amorphous InGaZnO4, O atom (neighbours Zn at 1.93 Å (which has 4 O), Zn at 2.04 Å (4 O), Zn at 2.09 Å (5 O), In at 2.13 Å (5 O); 2.58 Å from the defect) at an O vacancy holding one H (charge +1; as H on metal; the missing O was bonded to 2 In, 1 Ga and 1 Zn; nearest metals Ga at 2.0 Å, In at 2.3 Å, Zn at 2.3 Å, In at 2.4 Å and Zn at 3.3 Å) by r²SCAN (remark: not checked against measurements; a learned potential made the glass; without the cell's charged background, about 0.2 eV higher per unit of positive charge; with the core hole its sign may differ) → initial-state O 1s binding energy relative to the average for oxygen in the defect-free film 0.41 eV, ΔE_B(O 1s, initial state) with respect to the same site in the defect-free cell 0.48 eV